{"formula": "Sn4S5Se3", "sg": "#8", "case": "50% unlike-species pairs, Cm ordering", "xc": "LDA", "remark": "doubtful: it includes the strain energy of another functional's geometry", "energy relative to the Cm ordering with 33% unlike pairs [meV per atom]": -2.106}
{"formula": "Hf4Se5Te3", "sg": "Cm", "case": "Cm order with 54% unlike pairs", "xc": "r²SCAN", "remark": "doubtful: it includes the strain energy of another functional's geometry", "energy relative to the Cm ordering with 33% unlike pairs [meV per atom]": -3.312}
{"formula": "Sn2S3Se", "sg": "#8", "xc": "LDA", "remark": "doubtful: it includes the strain energy of another functional's geometry", "energy relative to the Cm ordering with 33% unlike pairs [meV per atom]": 4.890}
{"formula": "Ga3AlN4", "sg": "#8", "case": "42% unlike-species pairs, Cm ordering", "xc": "PET-MAD-S 1.6 (machine-learned potential)", "energy relative to the Cm ordering with 33% unlike pairs [meV per atom]": -1.128}